Computed values

crystal  space group  case  expt.  functional  calculated band gap [eV]
Ga2YLaO6  R32  -  -  WC  3.61
InPdTi  -  (10-10) slab, ~8 Å thick  -  optB88-vdW  0.00
B2PSb  R3m  (11-20) surface, slab thickness = 5.2 Å  -  TM  0.00
ZnNiBa2  R3m  (11-20) surface, slab thickness = 6.5 Å  -  r2SCAN  0.00
SnNa4Se4  P-421c  (0 0 1) surface, slab thickness = 3.6 Å  bulk SnNa4Se4 (tetragonal): band gap 2.17 eV (single crystal)  HSE06  2.77
ZnMgS2  I-42d  (1 1 0) surface, slab thickness = 9.8 Å  -  HISS  4.53
Nb3TaC2N2  P-6m2  (11-20) surface, slab thickness = 6.0 Å  -  HSE06  0.00
indium(II) iodide  Pnna  (0 0 1) surface, slab thickness = 16.6 Å  -  HSE06  2.90